Formula	System	Functional	Remark	Result
Mo_3 supported on Si(100)(2×1)-H, two H per dimer (one on each dimer atom)	lowest energy found, reactions with the surface allowed	r²SCAN+rVV10	this method missed its lab check; an atom lies within the surface; includes the cost of raising sunken adatoms to the surface; it reacts with the surface, and a lower structure may well be missing	energy gain per atom on clustering of isolated adatoms (positive if clustering is favorable) 1.12 eV
Mo_4/F-TiN(111) (full F layer on the next N sites)	best structure from the search, no reaction with the substrate	DFT (PBEsol)	the same calculation in r2SCAN+rVV10 missed its lab check; a larger cell may hold a lower, longer shape; rests on an intact structure that is metastable against reacting with the surface; a cluster changed between flat and heaped in this method; an idealized termination; the flat form isn't level	energy gain per atom on clustering of isolated adatoms (positive if clustering is favorable) 3.23 eV; energy required to detach a single atom from the cluster onto the bare surface as an isolated adatom 4.59 eV; energy per atom relative to the bulk metal 3.83 eV; mean adsorption energy per atom relative to free atoms (positive = exothermic) 3.29 eV; energy cost of dividing into two surface-bound clusters with 2 and 2 atoms 3.60 eV